Computed values

1. La3FeAl2O9 (space group P4/mmm), +2% uniaxial strain along [001]: PET-OMat-S (machine-learned potential) elastic strain energy 3.219 meV per atom, longitudinal stress in uniaxial tension (+) or compression (−) 4.636 GPa
2. beta-Ge3N4 (space group P63/m), +0.8% uniaxial strain along [0001]: PBE minimum optical phonon frequency ω<sub>min</sub> at the Γ point (imaginary modes negative) 104.9 1/cm, mean high-frequency relative permittivity 5.290
3. rhombohedral GaAlO<sub>3</sub> (space group R32), R32 configuration, 12% heteroatomic pairs: PBE+D3(BJ) (remark: doubtful: it includes the strain energy of another functional's geometry) relative energy E<sub>rel</sub> (reference: R-3 ordering) 8.603 meV per atom
4. CSi6 (space group R3m): r²SCAN calculated bandgap energy 0.00 eV
5. trigonal Co<sub>2</sub>Ni<sub>2</sub>SiGe (space group P3m1): PBE magnetization M 0.00 μB per atom
6. cubic Rb<sub>3</sub>NaMg<sub>4</sub>F<sub>12</sub> (space group Im-3m), +1.5% isotropic strain within the (111) plane: PET-OMat-S (machine-learned potential) mean atomic volume 13.9 Å³/atom
7. tetragonal ZrWC<sub>2</sub> (space group P4/mmm): r²SCAN ΔH<sub>f</sub> -0.41 eV atom⁻¹
8. SnI<sub>2</sub>, ultrathin sheet, in the PbI<sub>2</sub> lattice: LDA ionization energy 6.36 eV
9. Cd3S2Se (space group P3m1): Stillinger-Weber (force field) mean atomic volume 25.8 Å³/atom
10. orthorhombic GaB<sub>3</sub>N<sub>2</sub>P<sub>2</sub> (space group Imm2): PET-OMat-S+D3(BJ) (machine-learned potential) (remark: without LO-TO splitting) top zone-centre optical mode 1166 1/cm
11. rhombohedral AlCu (space group R-3m): EAM (force field) energy difference ΔE with respect to the C2/m phase -35.87 meV per atom
12. monoclinic Na<sub>6</sub>TiVO<sub>7</sub> (space group Pc): PBE+U ΔH<sub>f</sub> -2.32 eV atom⁻¹
13. trigonal Al<sub>6</sub>N<sub>5</sub>P (space group P3m1), -2% isotropic strain within the (0001) plane: PBE calculated bandgap energy 0.00 eV
14. GeSi7 (space group P-43m): Tersoff (force field) mean atomic volume 20.3 Å³/atom
15. TaV4Al3 (space group I4/mcm): PBE mean atomic volume 15.1 Å³/atom
16. wurtzite SiGe (space group P63mc): r²SCAN Voigt–Reuss–Hill shear modulus 63.90 GPa, modulus of elasticity (Hill average) 152.9 GPa, energy difference ΔE with respect to the Pmm2 phase 16.72 meV per atom, ν (Hill average) 0.197, calculated Vickers hardness (empirical relation) 9.650 GPa